Formula	System	Theory	Remark	¹⁷O quadrupole coupling C_Q (eQV_zz/h) [MHz]	EFG asymmetry parameter η
glassy InGaZnO4	O atom (bonded to 2 In and 1 Ga; to 2 In and 2 Ga without the defect; 3.17 Å from the defect) at an O vacancy (charge +2; the missing O was bonded to 1 In, 1 Ga and 1 Zn; nearest metals In at 2.1 Å, Zn at 2.2 Å, Ga at 2.4 Å, Zn at 2.9 Å and Zn at 3.0 Å)	r2SCAN meta-GGA	such values missed their lab check; a learned potential made the glass	-2.91	0.74